Simulation summary

Crystal  Case  Functional  Remark  Result
amorphous In-Ga-Zn oxide (In:Ga:Zn = 2:1:3)  O atom (bonded to 4 Zn at 1.98 to 2.10 Å), defect-free, quenched sample 4  LAK on r2SCAN geometries  such values missed their lab check; a learned potential made the glass  ¹⁷O quadrupole coupling C_Q (eQV_zz/h) -3.16 MHz
amorphous In-Ga-Zn oxide (In:Ga:Zn = 1:4:1)  O atom (bonded to 1 In and 2 Ga; 3.27 Å from the defect) at an O vacancy (charge +2; the missing O was bonded to 3 Ga; nearest metals Ga at 2.4 Å, Ga at 2.7 Å, Ga at 2.9 Å, Ga at 3.3 Å and Ga at 3.5 Å)  HSE06 on r2SCAN geometries  such values missed their lab check; a learned potential made the glass  ¹⁷O quadrupole coupling C_Q (eQV_zz/h) 5.55 MHz
a-InGaZnO (In:Ga:Zn = 1:3:2)  O atom (bonded to 2 Ga and 1 Zn; 3.43 Å from the defect) at an O vacancy (charge +2; the missing O was bonded to 1 In, 1 Ga and 2 Zn; nearest metals Ga at 1.9 Å, Zn at 2.3 Å, Zn at 2.3 Å, In at 2.8 Å and Zn at 3.4 Å)  r²SCAN  such values missed their lab check; a learned potential made the glass  ¹⁷O quadrupole coupling C_Q (eQV_zz/h) 4.08 MHz; EFG tensor asymmetry 0.49
a-In-Zn-O (cation ratio In:Zn = 5:1)  O atom (bonded to 1 In and 3 Zn; 2.81 Å from the defect) at interstitial H (charge -1; as a hydroxyl; nearest metals Zn at 2.5 Å, Zn at 2.7 Å, In at 2.8 Å, In at 2.8 Å and In at 2.9 Å)  r²SCAN  such values missed their lab check; a learned potential made the glass; it may ionize in a larger cell; metals trap two of the electrons, and in HSE06 such forms are almost never as stable as charge +1; the sign means little, as η is near 1  ¹⁷O quadrupole coupling C_Q (eQV_zz/h) 1.90 MHz; EFG tensor asymmetry 0.92
a-Ga-Zn-O (cation ratio Ga:Zn = 1:1)  O atom (bonded to 1 Ga and 2 Zn; 3.83 Å from the defect) at interstitial H (charge +1; as a hydroxyl; nearest metals Zn at 2.5 Å, Ga at 2.5 Å, Zn at 2.5 Å, Zn at 2.6 Å and Ga at 2.8 Å)  r²SCAN  such values missed their lab check; a learned potential made the glass; includes a lasting rearrangement of the glass  ¹⁷O quadrupole coupling C_Q (eQV_zz/h) 5.07 MHz; EFG tensor asymmetry 0.78
a-InGaZnO (In:Ga:Zn = 10:1:1)  O atom (bonded to 1 In, 1 Ga and 1 Zn; 3.82 Å from the defect) at an O vacancy with one H 2.3 Å away (charge -1; as H on metal; the missing O was bonded to 3 In; the metals nearest to the vacant site are In at 1.5 Å, In at 1.9 Å, In at 2.3 Å, In at 3.1 Å and In at 3.5 Å)  r²SCAN  such values missed their lab check; a learned potential made the glass; it may ionize in a larger cell; metals trap two of the electrons, and in HSE06 such forms are almost never as stable as charge +1  ¹⁷O quadrupole coupling C_Q (eQV_zz/h) 5.06 MHz; EFG tensor asymmetry 0.29
amorphous In-Ga-Zn oxide (In:Ga:Zn = 1:1:2)  O atom (bonded to 1 In, 1 Ga and 2 Zn; 3.27 Å from the defect) at an O vacancy (charge 0; the missing O was bonded to 1 Ga and 2 Zn; nearest metals Zn at 1.6 Å, Ga at 1.6 Å, Zn at 2.1 Å, Zn at 3.3 Å and Ga at 3.3 Å)  r²SCAN  such values missed their lab check; a learned potential made the glass; includes a lasting rearrangement of the glass  ¹⁷O quadrupole coupling C_Q (eQV_zz/h) -2.30 MHz; EFG tensor asymmetry 0.65
a-In-Zn-O (cation ratio In:Zn = 1:2)  O atom (bonded to 4 Zn at 1.93 to 2.02 Å), defect-free, melt-quenched sample 3  r2SCAN with semicore states  such values missed their lab check; a learned potential made the glass  ¹⁷O quadrupole coupling C_Q (eQV_zz/h) 1.90 MHz